| compound | space group | method | enthalpy of mixing ΔH_mix from the Pca21 end members ZrSe2 and HfSe2 [meV atom⁻¹] |
|---|---|---|---|
| ordered Hf0.75Zr0.25Se2 | No. 1 | PET-OMAD-S (machine-learned potential) | -0.179 |